compound & space group & method & result \\
\hline
Cu2Au3Zn4 intermetallic & Immm & r²SCAN & electric field gradient Vzz at Cu -1.09 ×10²¹ V/m²; electric field gradient asymmetry η at the copper nucleus 0.55; size of the Cu NMR quadrupolar coupling CQ 5.78 MHz; position of the highest-frequency peak in the copper NQR spectrum 3.03 MHz; electric field gradient Vzz at Zn 4.10 ×10²¹ V/m²; electric field gradient asymmetry η at the zinc nucleus 0.98 \\
La1 P2 Rh5 Sb1 & P4/mmm & r²SCAN & electric field gradient Vzz at La 6.38 ×10²¹ V/m²; electric field gradient asymmetry η at the lanthanum nucleus 0.00; size of the La NMR quadrupolar coupling CQ 31.8 MHz; position of the highest-frequency peak in the lanthanum NQR spectrum 6.80 MHz; electric field gradient Vzz at Sb -3.67 ×10²¹ V/m²; electric field gradient asymmetry η at the antimony nucleus 0.00 \\
BiSc2WO8 (bismuth scandium tungsten oxide) & Cmmm & r²SCAN & electric field gradient Vzz at Bi -40.6 ×10²¹ V/m²; electric field gradient asymmetry η at the bismuth nucleus 0.46; size of the Bi NMR quadrupolar coupling CQ 415 MHz; position of the highest-frequency peak in the bismuth NQR spectrum 67.9 MHz; electric field gradient Vzz at Sc -3.04 ×10²¹ V/m²; electric field gradient asymmetry η at the scandium nucleus 0.34 \\
BaCu2SnS4 (barium copper tin sulfide) & C2 & r²SCAN & electric field gradient Vzz at Ba 6.18 ×10²¹ V/m²; electric field gradient asymmetry η at the barium nucleus 0.76; size of the Ba NMR quadrupolar coupling CQ 35.2 MHz; position of the highest-frequency peak in the barium NQR spectrum 19.3 MHz; electric field gradient Vzz at Cu 9.51 ×10²¹ V/m²; electric field gradient asymmetry η at the copper nucleus 0.50 \\
B4 O7 V1 & Cmcm & r2SCAN+U & electric field gradient Vzz at V 8.37 ×10²¹ V/m²; electric field gradient asymmetry η at the vanadium nucleus 0.29; size of the V NMR quadrupolar coupling CQ 10.5 MHz; position of the highest-frequency peak in the vanadium NQR spectrum 2.24 MHz \\
HfGa2Ge (hafnium gallium germanide) & I4/mmm & r²SCAN & electric field gradient Vzz at Hf -0.83 ×10²¹ V/m²; electric field gradient asymmetry η at the hafnium nucleus 0.00; size of the Hf NMR quadrupolar coupling CQ 67.2 MHz; position of the highest-frequency peak in the hafnium NQR spectrum 14.4 MHz; electric field gradient Vzz at Ga 0.00 ×10²¹ V/m²; electric field gradient Vzz at Ge 20.6 ×10²¹ V/m² \\
Mg2IrH5 (magnesium iridium hydride) & I4mm & r²SCAN & electric field gradient Vzz at Mg -0.62 ×10²¹ V/m²; electric field gradient asymmetry η at the magnesium nucleus 0.64; size of the Mg NMR quadrupolar coupling CQ 2.97 MHz; position of the highest-frequency peak in the magnesium NQR spectrum 0.835 MHz \\
C12H9CoO4 & C2/c & r2SCAN+rVV10 & electric field gradient Vzz at Co 15.5 ×10²¹ V/m²; electric field gradient asymmetry η at the cobalt nucleus 0.13; size of the Co NMR quadrupolar coupling CQ 157 MHz; position of the highest-frequency peak in the cobalt NQR spectrum 33.6 MHz \\